Computed values

Task: estimate the rev-vdW-DF2 result for the reaction Ru(cyclo[C(C(CH3)2)CHCHC(CH3)CHCH])(chd)* → Ru(chd)* + cyclo[C(C(CH3)2)CHCHC(CH3)CHCH]* on Ru(10-11) (chd: 1,3-cyclohexadiene) (remark: the saddle has no imaginary mode on a rigid slab; the barrier may be too low, as DFT didn't follow the whole path).
Answer: net Bader charge on the adsorbate in the transition state -0.80 e and zero-point correction to the forward barrier -0.04 eV